Computed values

We ran BEEF-vdW on LuV2O6 (C2/m) and found that its density of states within about 0.2 eV of the Fermi level is 0.495 states/eV per atom, its spin polarisation near the Fermi level is 100 % and its largest spin moment on one atom is 0.517 μB.

We ran r²SCAN+rVV10 on InGa2N2Sb (P3m1) (cell parameters taken from InAl2N2Sb) and found that its density of states within about 0.2 eV of the Fermi level is 0.172 states/eV per atom.